DFT results

| Formula | Theory | Mean q$_{Bader}$(Ag) [e] | Mean q$_{Bader}$(Au) [e] |
|---|---|---|---|
| random substitutional Ag$_{0.5}$Au$_{0.5}$ alloy with the fcc structure | DFT-r2SCAN | 0.17 | -0.17 |